Calculated properties

Task: estimate the r2SCAN+rVV10 result for Cr₂CaBaO₆ (space group No. 123) (ISPIN = 1) (remark: doubtful: it includes the strain energy of another functional's geometry).
Answer: energy difference ΔE relative to the ferromagnetically initialised solution 648.9 meV per Cr atom

Q: What does revPBE+U give for spinel calcium chromite (ISPIN = 1) (remark: doubtful: it includes the strain energy of another functional's geometry)?
A: The energy difference ΔE relative to the ferromagnetically initialised solution is 3461 meV per Cr atom.

Q: What does PBEsol give for CrLaGe₃ (space group No. 194) (ISPIN = 1) (remark: doubtful: it includes the strain energy of another functional's geometry)?
A: The energy difference ΔE relative to the ferromagnetically initialised solution is 109.4 meV per Cr atom.

Q: What does PBE give for Cr₄CaS₈ (space group No. 166) (ISPIN = 1) (remark: doubtful: it includes the strain energy of another functional's geometry)?
A: The energy difference ΔE relative to the ferromagnetically initialised solution is 650.5 meV per Cr atom.

Q: What does PBEsol give for Cr₂NbHf₂C₅ (space group No. 160) (ISPIN = 1) (remark: doubtful: it includes the strain energy of another functional's geometry)?
A: The energy difference ΔE relative to the ferromagnetically initialised solution is 47.23 meV per Cr atom.

Task: estimate the WC result for Zr2CrB2 (space group P4/mbm) (no spin) (remark: doubtful: it includes the strain energy of another functional's geometry).
Answer: energy difference ΔE relative to the ferromagnetically initialised solution 1.06 meV per Cr atom

Q: What does LDA give for silver chromium diselenide (space group No. 160) (ISPIN = 1) (remark: doubtful: it includes the strain energy of another functional's geometry)?
A: The energy difference ΔE relative to the ferromagnetically initialised solution is 596.2 meV per Cr atom.

Task: estimate the PBEsol+U result for Cr₂ZnO₂Se₂ (space group No. 8) (ferromagnetic (010) sheets with alternating magnetization) (remark: doubtful: it includes the strain energy of another functional's geometry).
Answer: energy difference ΔE relative to the ferromagnetically initialised solution 68.75 meV per Cr atom

Task: estimate the PBE result for Cr₂Ta₃HfC₆ (space group No. 5) (ferromagnetic (001) sheets with alternating magnetization) (remark: doubtful: it includes the strain energy of another functional's geometry).
Answer: energy difference ΔE relative to the ferromagnetically initialised solution 41.14 meV per Cr atom

Q: What does RPBE+U give for CaCrCl5 (space group C2/c) (spins alternating (001) planes) (remark: doubtful: it includes the strain energy of another functional's geometry)?
A: The energy difference ΔE relative to the ferromagnetically initialised solution is 8.32 meV per Cr atom.

Q: What does PBEsol give for calcite-type chromium borate (ISPIN = 1)?
A: The energy difference ΔE relative to the ferromagnetically initialised solution is 1376 meV per Cr atom.

Q: What does r²SCAN give for CrSi (space group P63/mmc) (spins alternating (0001) planes) (remark: doubtful: it includes the strain energy of another functional's geometry)?
A: The energy difference ΔE relative to the ferromagnetically initialised solution is 17.00 meV per Cr atom.

Task: estimate the PBE+rVV10L result for Cr₄InAuS₈ (space group No. 216) (ISPIN = 1) (remark: doubtful: it includes the strain energy of another functional's geometry).
Answer: energy difference ΔE relative to the ferromagnetically initialised solution 589.2 meV per Cr atom

Q: What does r²SCAN give for monoclinic Cr₃Te₄ (ISPIN = 1) (remark: doubtful: it includes the strain energy of another functional's geometry)?
A: The energy difference ΔE relative to the ferromagnetically initialised solution is 1520 meV per Cr atom.

Task: estimate the LDA result for chromium disulfide (space group No. 227) (ferromagnetic (001) sheets with alternating magnetization) (remark: doubtful: it includes the strain energy of another functional's geometry).
Answer: energy difference ΔE relative to the ferromagnetically initialised solution -7.62 meV per Cr atom

Q: What does PBE give for Cr₄TaC₅ (space group No. 166) (ferromagnetic (112̄0) sheets with alternating magnetization) (remark: doubtful: it includes the strain energy of another functional's geometry)?
A: The energy difference ΔE relative to the ferromagnetically initialised solution is 72.80 meV per Cr atom.

Task: estimate the LDA result for TaCrN2 (space group P3m1) (no spin) (remark: doubtful: it includes the strain energy of another functional's geometry).
Answer: energy difference ΔE relative to the ferromagnetically initialised solution -78.16 meV per Cr atom

Task: estimate the PBE+U result for scandium chromite (space group No. 161) (ferromagnetic (101̄0) sheets with alternating magnetization) (remark: doubtful: it includes the strain energy of another functional's geometry).
Answer: energy difference ΔE relative to the ferromagnetically initialised solution 18.91 meV per Cr atom

Task: estimate the r²SCAN result for NiAs-type chromium monotelluride (ISPIN = 1) (remark: doubtful: it includes the strain energy of another functional's geometry).
Answer: energy difference ΔE relative to the ferromagnetically initialised solution 1347 meV per Cr atom

Q: What does PBEsol+U give for chromium niobate (space group No. 65) (ferromagnetic (010) sheets with alternating magnetization) (remark: doubtful: it includes the strain energy of another functional's geometry)?
A: The energy difference ΔE relative to the ferromagnetically initialised solution is -5.19 meV per Cr atom.

Q: What does PBE give for CuAl2-type chromium diantimonide (space group No. 140) (ISPIN = 1) (remark: doubtful)?
A: The energy difference ΔE relative to the ferromagnetically initialised solution is 264.3 meV per Cr atom.

Q: What does vdW-DF-C09 give for Cr₂NbTa₃N₆ (space group No. 6) (ISPIN = 1) (remark: doubtful: it includes the strain energy of another functional's geometry)?
A: The energy difference ΔE relative to the ferromagnetically initialised solution is 97.79 meV per Cr atom.

Task: estimate the LDA result for Cr₂PBr₂I (space group No. 25) (ISPIN = 1) (remark: doubtful: it includes the strain energy of another functional's geometry).
Answer: energy difference ΔE relative to the ferromagnetically initialised solution 367.9 meV per Cr atom

Q: What does PBE+U give for high-temperature clinopyroxene CrLiSi₂O₆ (ISPIN = 1) (remark: doubtful: it includes the strain energy of another functional's geometry)?
A: The energy difference ΔE relative to the ferromagnetically initialised solution is 3478 meV per Cr atom.